Computed values

Calculations on tetrakis(tert-butoxo)hafnium adsorbed on a full inhibitor layer of butylphosphonic acid (bound by BuPO3H2 + OH* → PC4H10O3* + H2O; 3.3 per nm²), less one molecule per cell, on a-HfO2 with a surface OH coverage of 6.7 per nm² (1.19 nm² supercell) with transition-state theory on rev-vdW-DF2//r²SCAN+rVV10 (remark: not checked against measurements; crowded by its periodic images; one patch of a glass that a learned potential made; with estimated vibrations) yield a Arrhenius activation energy of molecular desorption (250 °C) of 0.96 eV, a log10 of the rate constant of molecular desorption in s⁻¹ (150 °C) of 9.4, a log10 of the rate constant of molecular desorption in s⁻¹ (250 °C) of 11.6 and a log10 of the rate constant of molecular desorption in s⁻¹ (350 °C) of 13.1.

Calculations on an In atom (with a share of the trapped electrons; neighbours O at 2.07, 2.11, 2.14 and 2.50 Å; nearest metal Ga at 2.78 Å; 1.57 Å from the defect) at an O vacancy (charge 0; the missing O was bonded to 2 In and 1 Ga; nearest metals In at 1.6 Å, Ga at 1.9 Å, In at 2.0 Å, Ga at 3.2 Å and Ga at 3.2 Å) in a-InGaZnO (In:Ga:Zn = 1:3:2) with LAK on r²SCAN geometries (remark: such values missed their lab check, which had only other elements; a learned potential made the glass) yield a quadrupole coupling C_Q of ¹¹⁵In of -172 MHz and a field-gradient asymmetry η of 0.53.

With r²SCAN + T-matrix and Boltzmann transport, we obtain for the Sb(Si) defect in β-silicon nitride (P6_3/m) (charge state -1, off-site Sb (interstitial–vacancy-like), free-carrier scattering neglected, defect concentration 1×10²⁰ cm⁻³) (remark: this method missed its lab check on dopants that give free carriers; the defect's scattering is probably a little low; this method makes the pure crystal's conductivity far too high) a mean phonon-defect scattering rate (2 THz) of 3.8 ns⁻¹, a mean phonon-defect scattering rate (3 THz) of 110 ns⁻¹, a mean phonon-defect scattering rate (4 THz) of 180 ns⁻¹, a mean phonon-defect scattering rate (6 THz) of 140 ns⁻¹, a mean phonon-defect scattering rate (8 THz) of 190 ns⁻¹ and a mean phonon-defect scattering rate (12 THz) of 150 ns⁻¹.

With hybrid DFT (HSE06), we obtain for an O vacancy with 2 Al in place of Hf and Zr beside it near the interface of orthorhombic Hf0.5Zr0.5O2(100) on amorphous SiO2 (in o-Hf0.5Zr0.5O2, 0.3 Å away from interface 1) (remark: one site in one model; shallow levels aren't counted) a stable charge with the Fermi level at the VBM of orthorhombic Hf0.5Zr0.5O2 of 2 e and a stable charge with the Fermi level at the CBM of orthorhombic Hf0.5Zr0.5O2 of -2 e.

Calculations on layered hexagonal AlN alloyed with Lu (16.7% of the cation sublattice), flat layers imposed (in-plane cell vectors of the wurtzite phase's (0001) plane scaled by +2% biaxial strain, one special quasi-random Al40Lu8N48 cell) with r²SCAN+rVV10 yield a volume per cation site of 20.65 Å³, a c/a ratio of 1.362 and a mean in-plane stress (positive if tensile) of -16.2 GPa.

With PBEsol ΔSCF on r²SCAN+rVV10 geometries, we obtain for an F atom (bonded to Zr; accepting an H bond from O; one of 3 alike) of intact adsorbed ZrF4 on (0001)-oriented α-Al2O3 with its surface hydroxylated to 15.3 bridging OH per nm² (at a coverage of 0.73/nm²) (remark: not checked against measurements) a core-level F 1s binding-energy shift (relative to F bonded to Zr in gaseous ZrF4) of -4.09 eV.

With hybrid DFT (HSE06), we obtain for Sr and Si co-doped wurtzite GaN (4.17% and 4.17% of cation sites, respectively) (σ = 0, single SQS configuration, Ga44Sr2Si2N48) (remark: not checked against measurements) a lattice constant a of 3.204 Å and a lattice constant c of 5.208 Å.

Calculations on the +2 charge state of a peroxide created by self-trapping of holes in a-Ga-Zn-O (Ga-to-Zn ratio of 1 to 5) (on atoms up to a few Å from an O site at the VB top, whose original bonds to Zn measured 1.89, 1.90 and 1.92 Å, Fermi level at the CB bottom, compared with the defect-free film) with HISS (remark: a learned potential made the glass; not checked against measurements, and a related check on crystals missed; one site in one model) yield a formation energy (charge +2) of 4.70 eV.

Calculations on the gas-phase reaction Sc(Me-amd)3 → Sc(Me-amd)2 + Me-amd (Me-amd: N,N'-dimethylacetamidinato) with a collision-limit estimate on PBE0-D3(BJ) (remark: not checked against measurements) yield a log10 of an upper bound on the high-pressure rate constant in s⁻¹ (200 °C) of -27.7, a log10 of an upper bound on the high-pressure rate constant in s⁻¹ (300 °C) of -19.2 and a log10 of an upper bound on the high-pressure rate constant in s⁻¹ (400 °C) of -13.3.

With DFT (r2SCAN), we obtain for an In atom (neighbours O at 2.16, 2.19, 2.21, 2.21, 2.23 and 2.32 Å; nearest metal Zn at 3.04 Å) in a-InGaZnO4 at a low density of 5.53 g/cm³ (defect-free, melt-quenched sample 2) (remark: not checked against measurements; a learned potential made the glass) an initial-state In 1s binding-energy shift (relative to its element's mean in the defect-free film) of 0.20 eV.

With RPBE//rev-vdW-DF2, we obtain for BH3 adsorbed on Mo(110) precovered with 5.3 Cl per nm² (1.12 nm² cell) (remark: the same calculation in rev-vdW-DF2 missed its lab check on clean surfaces) an adsorption energy (negative if bound) of -1.72 eV and a change in adsorption energy from the clean surface (positive if weaker) of 0.71 eV.

With DFT (r2SCAN), we obtain for a free-standing 0.95 nm thick (111) film of Au (Fm-3m) (4 atomic layers, 300 K, current along [10-1]) (remark: not checked against measurements) a ballistic conductance per width (Fermi level shifted by -0.2 eV) of 11.2 G₀/nm, a ballistic conductance per width (Fermi level shifted by -0.1 eV) of 11.4 G₀/nm, a ballistic conductance per width (Fermi level shifted by +0.1 eV) of 11.8 G₀/nm and a ballistic conductance per width (Fermi level shifted by +0.2 eV) of 11.9 G₀/nm.

Calculations on CH2NH adsorbed on Si-terminated MnP-type RhSi(011) (axes b < a < c) with rev-vdW-DF2 (remark: this method missed its lab check) yield an adsorption energy (negative if bound) of -1.50 eV and a formation energy (against CH4(g), NH3(g) and H2(g)) of 0.91 eV.

With rev-vdW-DF2//r²SCAN+rVV10, we obtain for the reaction Al* + 3 F* + 2 CH4(g) → AlF(CH3)2(g) + 2 HF(g) at the added Al atom (originally bonded to 5 F) on α-AlF3(01-12) with a single AlF3 ad-unit (1.92 nm² surface cell) (remark: r2SCAN+rVV10 missed its lab check on which materials etch) an overall reaction energy per atom removed of 6.48 eV.

With hybrid DFT (HSE06), we obtain for oxygen vacancy near the a-HfO2/a-Al2O3 interface (3.1 Å deep in the a-Al2O3 layer measured from interface 2, bonded to 3 Al) (remark: one site in one model; a metastable level; this method missed its lab check) a transition level above valence band of amorphous HfO2 (+1/0) of 3.54 eV, a transition level below conduction band of amorphous HfO2 (+1/0) of 2.01 eV, a transition level above valence band of amorphous Al2O3 (+1/0) of 3.42 eV and a transition level below conduction band of amorphous Al2O3 (+1/0) of 2.02 eV.

With RPBE at r²SCAN's lattice, we obtain for the Au(Si)-N(Si) associate in silicon (defect charge -1, Cs point symmetry) a mean distance from N to 3 Si neighbours (for the defect's N, 64-site cell, one k-point) of 1.862 Å.